Computed values

Task: estimate the DFT (r2SCAN) result for neodymium orthophosphate [P6₂22].
Answer: field gradient Vzz (P) -0.70 ×10²¹ V/m², field gradient's asymmetry (P) 0.27, field gradient Vzz (O) 7.53 ×10²¹ V/m², field gradient's asymmetry (O) 0.25, quadrupole coupling size (O) 4.66 MHz and highest NQR line (O) 1.38 MHz

Q: What does r²SCAN+U give for BaTi₆O₁₂ [P1̄]?
A: The field gradient Vzz (Ba) is 14.5 ×10²¹ V/m², the field gradient's asymmetry (Ba) is 0.04, the quadrupole coupling size (Ba) is 82.6 MHz and the highest NQR line (Ba) is 41.3 MHz.

Q: What does DFT (r2SCAN) give for bodieite (Bi₂(SO₄)(TeO₃)₂)?
A: The field gradient Vzz (Bi) is -36.7 ×10²¹ V/m², the field gradient's asymmetry (Bi) is 0.28, the quadrupole coupling size (Bi) is 375 MHz, the highest NQR line (Bi) is 62.0 MHz, the field gradient Vzz (Te) is -49.6 ×10²¹ V/m² and the field gradient's asymmetry (Te) is 0.18.

Task: estimate the r²SCAN+rVV10 result for CsLiBr2 [P4/nmm].
Answer: field gradient Vzz (Cs) 2.60 ×10²¹ V/m², field gradient's asymmetry (Cs) 0.00, quadrupole coupling size (Cs) 0.215 MHz, highest NQR line (Cs) 0.046 MHz, field gradient Vzz (Li) -0.012 ×10²¹ V/m² and field gradient's asymmetry (Li) 0.00

Task: estimate the DFT (r2SCAN) result for MgAg7Zn2Sb2 [Cmmm].
Answer: field gradient Vzz (Mg) 0.25 ×10²¹ V/m², field gradient's asymmetry (Mg) 0.28, quadrupole coupling size (Mg) 1.20 MHz, highest NQR line (Mg) 0.355 MHz, field gradient Vzz (Zn) -0.44 ×10²¹ V/m² and field gradient's asymmetry (Zn) 0.84

Task: estimate the DFT (r2SCAN) result for BaPdF₄ [Fddd].
Answer: field gradient Vzz (Ba) -7.97 ×10²¹ V/m², field gradient's asymmetry (Ba) 0.00, quadrupole coupling size (Ba) 45.5 MHz, highest NQR line (Ba) 22.8 MHz, field gradient Vzz (F) 13.2 ×10²¹ V/m² and field gradient's asymmetry (F) 0.07

Q: What does DFT (r2SCAN) give for ScMnFe [Imma]?
A: The field gradient Vzz (Sc) is 0.84 ×10²¹ V/m², the field gradient's asymmetry (Sc) is 0.81, the quadrupole coupling size (Sc) is 4.44 MHz, the highest NQR line (Sc) is 0.886 MHz, the field gradient Vzz (Mn) is -2.95 ×10²¹ V/m² and the field gradient's asymmetry (Mn) is 0.22.

Task: estimate the DFT (r2SCAN) result for actinium oxyfluoride [R3̄m].
Answer: field gradient Vzz (Ac) 3.19 ×10²¹ V/m², field gradient's asymmetry (Ac) 0.00, field gradient Vzz (O) -0.24 ×10²¹ V/m², field gradient's asymmetry (O) 0.00, quadrupole coupling size (O) 0.151 MHz and highest NQR line (O) 0.045 MHz

Q: What does DFT (r2SCAN) give for RaBe(PO4)F [Cc]?
A: The field gradient Vzz (Ra) is 12.1 ×10²¹ V/m², the field gradient's asymmetry (Ra) is 0.82, the field gradient Vzz (Be) is 0.071 ×10²¹ V/m², the field gradient's asymmetry (Be) is 0.38, the quadrupole coupling size (Be) is 0.091 MHz and the highest NQR line (Be) is 0.047 MHz.

Q: What does DFT (r2SCAN) give for Ti₂FeNiBi₂ [I4̄2d]?
A: The field gradient Vzz (Ni) is -0.53 ×10²¹ V/m², the field gradient's asymmetry (Ni) is 0.00, the quadrupole coupling size (Ni) is 2.10 MHz, the highest NQR line (Ni) is 1.05 MHz, the field gradient Vzz (Bi) is -7.25 ×10²¹ V/m² and the field gradient's asymmetry (Bi) is 0.86.

Task: estimate the r²SCAN+U result for (NH₄)₂NaCrF₆ [Fm3̄m].
Answer: field gradient Vzz (Na) 0.00 ×10²¹ V/m², field gradient Vzz (Cr) 0.00 ×10²¹ V/m², field gradient Vzz (N) 0.00 ×10²¹ V/m², field gradient Vzz (H) 3.24 ×10²¹ V/m², field gradient's asymmetry (H) 0.00 and quadrupole coupling size (H) 0.224 MHz

Task: estimate the r²SCAN+rVV10 result for K₂Y₂TeS₆ [C2/m].
Answer: field gradient Vzz (K) -1.78 ×10²¹ V/m², field gradient's asymmetry (K) 0.04, quadrupole coupling size (K) 2.59 MHz, highest NQR line (K) 1.30 MHz, field gradient Vzz (Y) 2.67 ×10²¹ V/m² and field gradient's asymmetry (Y) 0.11

Task: estimate the r²SCAN+rVV10 result for BiTeSe [C2/m].
Answer: field gradient Vzz (Se) 20.1 ×10²¹ V/m² and field gradient's asymmetry (Se) 0.12

Q: What does DFT (r2SCAN) give for Y₃RhAg₂ [P3̄m1]?
A: The field gradient Vzz (Rh) is -2.01 ×10²¹ V/m², the field gradient's asymmetry (Rh) is 0.00, the field gradient Vzz (Ag) is -1.06 ×10²¹ V/m² and the field gradient's asymmetry (Ag) is 0.00.

Task: estimate the DFT (r2SCAN) result for TiNi₁₄Zn [P4/mmm].
Answer: field gradient Vzz (Ti) -1.35 ×10²¹ V/m², field gradient's asymmetry (Ti) 0.00, quadrupole coupling size (Ti) 8.05 MHz, highest NQR line (Ti) 1.73 MHz, field gradient Vzz (Zn) 0.20 ×10²¹ V/m² and field gradient's asymmetry (Zn) 0.00

Task: estimate the DFT (r2SCAN) result for Cs₃Ag₂LaF₉ [P3̄m1].
Answer: field gradient Vzz (Ag) -0.47 ×10²¹ V/m², field gradient's asymmetry (Ag) 0.00, field gradient Vzz (La) -4.40 ×10²¹ V/m², field gradient's asymmetry (La) 0.00, quadrupole coupling size (La) 21.9 MHz and highest NQR line (La) 4.70 MHz